At the HSE level, the Al<sub>Hf</sub>–Li<sub>i</sub> center in monoclinic hafnium oxide (charge +1, spin 1/2, about C1 symmetry, nucleus: Hf with 7 O at 2.05 to 2.23 Å, 2.2 Å from the atom with the most spin) (remark: the isotropic part lacks core polarization) shows an isotropic ¹⁷⁷Hf hyperfine coupling a of -23.7 MHz and an axial ¹⁷⁷Hf hyperfine coupling b (A∥ = a + 2b) of 0.88 MHz.